LiBa<sub>4</sub>MnWTeO<sub>12</sub> (#156) by r²SCAN+U => incompressibility 102 GPa
W<sub>3</sub>Se<sub>5</sub>S<sub>5</sub> (#1) by r²SCAN+rVV10 => calculated E<sub>g</sub> 1.25 eV
Ba<sub>6</sub>Si (#2) by r2SCAN => ρ 3.66 g/cm^3, cohesive energy of the solid 2.60 eV atom⁻¹, electronic DOS g(E<sub>F</sub>) 0.35 per eV per atom
BaTaAg (P63/mmc) by r2SCAN => V/N 31.6 Å³/atom
Cr<sub>2</sub>Mn<sub>4</sub>GeSiC<sub>2</sub> (#38) by r2SCAN => ρ 6.39 g/cm^3, formation energy with respect to competing phases 55 meV atom⁻¹, cohesive energy of the solid 4.48 eV atom⁻¹, electronic DOS g(E<sub>F</sub>) 0.43 per eV per atom
HfMoCo<sub>4</sub>ZnAl (#123) by r2SCAN => magnetic moment per atom 0.00 Bohr magnetons per atom
HgCd2O3 (R-3m), (10-14) surface by r2SCAN => γ<sub>surf</sub> 0.53 J/m²
Zr2SnS6 (P3m1) by r²SCAN+rVV10 => magnetic moment per atom 0.00 Bohr magnetons per atom
Fe3RhO6 (Cm) by r²SCAN+U => formation energy from the elements -1.48 eV atom⁻¹
Fe2GaVO6 (Pna21) by r²SCAN+U => magnetic moment per atom 0.00 Bohr magnetons per atom
WBi (#129) by r²SCAN+rVV10 => ρ 13.68 g/cm^3, formation energy with respect to competing phases 308 meV atom⁻¹, cohesive energy of the solid 5.16 eV atom⁻¹, electronic DOS g(E<sub>F</sub>) 0.41 per eV per atom
BiGaTiS<sub>5</sub> (#99) by r²SCAN+rVV10 => ρ 4.02 g/cm^3, formation energy with respect to competing phases 288 meV atom⁻¹, cohesive energy of the solid 3.91 eV atom⁻¹, electronic DOS g(E<sub>F</sub>) 0.09 per eV per atom
Li<sub>2</sub>Al<sub>3</sub>AsS<sub>4</sub> (#119), (101) face by r2SCAN => γ<sub>surf</sub> 0.81 J/m²
Ca<sub>4</sub>AuSb<sub>3</sub> (#162) by r2SCAN => V/N 32.8 Å³/atom
NiHf<sub>2</sub>O<sub>5</sub> (#63) by r²SCAN+U => calculated E<sub>g</sub> 1.15 eV
Rb<sub>2</sub>K<sub>2</sub>TiSiF<sub>12</sub> (#164) by GW (G0W0 from r²SCAN) => calculated E<sub>g</sub> 9.72 eV
InSnBSe5 (P1) by r²SCAN+rVV10 => V/N 23.9 Å³/atom
NbCo2CdP3 (P4/nmm) by r²SCAN+rVV10 => ρ 6.76 g/cm^3, formation energy with respect to competing phases 213 meV atom⁻¹, cohesive energy of the solid 4.51 eV atom⁻¹, electronic DOS g(E<sub>F</sub>) 0.25 per eV per atom
V<sub>3</sub>Fe<sub>5</sub>Zn<sub>2</sub> (#160) by r2SCAN => formation energy from the elements -0.02 eV atom⁻¹
CrB-type YCo (Cmcm) by r2SCAN (remark: not an altermagnet) => transport spin polarization for the optimal current direction 0.00 %, largest altermagnetic splitting between spin-up and spin-down bands 0.00 eV, mean altermagnetic band splitting 0.000 eV
TiNbVSn (#129), double counting: fixed, bands: pbesol, kelvin: 600 by PBEsol+DMFT at 600 K with a fixed double counting, paramagnetic => calculated paramagnetic-phase band gap from dynamical mean-field theory 0.0 eV, DMFT mass renormalization 1.40, γ<sub>DMFT</sub> per f.u. 6.8 mJ/(mol K²), largest long-lived local moment along one axis in paramagnetic DMFT 0.50 μB, maximum root-mean-square z component of the instantaneous local moment in DMFT 2.04 μB
Na3PbTi2(CN2)6 (R3) by r2SCAN => ρ 3.25 g/cm^3, formation energy with respect to competing phases 39 meV atom⁻¹, cohesive energy of the solid 5.42 eV atom⁻¹, electronic DOS g(E<sub>F</sub>) 0.19 per eV per atom
RuAu<sub>3</sub>P<sub>3</sub> (#4) by r²SCAN+rVV10 => V/N 16.2 Å³/atom
Ti<sub>2</sub>Ru<sub>2</sub>Si (#11) by r2SCAN => calculated E<sub>g</sub> 0.00 eV
Hf<sub>2</sub>SBr<sub>2</sub> (#194) by r²SCAN+D4 => formation energy from the elements -1.50 eV atom⁻¹
PdTe<sub>6</sub>O<sub>13</sub> (#2), without spin polarization by HSE06+D3 => formation energy from the elements -0.89 eV atom⁻¹
MnRh<sub>2</sub>O<sub>5</sub>H (#187) by r²SCAN+rVV10 (remark: the magnetic order is undecided) => magnetic moment per atom 0.00 Bohr magnetons per atom
BaBiSnF<sub>7</sub> (#2) by r2SCAN => formation energy from the elements -3.02 eV atom⁻¹
LiBi<sub>2</sub> (#12) by r²SCAN+rVV10 => incompressibility 26 GPa
TlHg3O2F3 (P63mc) by r²SCAN+rVV10 => ρ 10.14 g/cm^3, cohesive energy of the solid 2.55 eV atom⁻¹
FeCo<sub>3</sub> (#225), (100) face by r2SCAN => γ<sub>surf</sub> 2.68 J/m²
Zr<sub>2</sub>Ti<sub>2</sub>N<sub>3</sub> (#12) by PBEsol+DMFT at 600 K with a fixed double counting => magnetic-ion contribution to the states at the poorer edge of the DMFT gap (0 if there is no gap or a wide band sets it) 0.00 %